When the band of the bend of OH bonded to Si (mixed with the Si-O stretch of OH bonded to Si; the lower in wavenumber of 2 such; 2 modes per cell) at the reacting site after the step Hf-O-H* + AlMe3 → Hf-O-AlMe2* + CH4 (earlier: HfCl4 binds at O-H and loses Cl as HCl, then H2O replaces the grafted group's Cl with OH, releasing HCl (three times)) on α-cristobalite SiO2(101) surface with 4.9 single silanol groups per nm² (1.6 nm² supercell) is calculated with DFT (PBEsol) (remark: such values missed their lab check in r2SCAN+rVV10; the product may have lower forms), the intensity-weighted harmonic frequency ΣI_iω_i/ΣI_i is 880 cm⁻¹.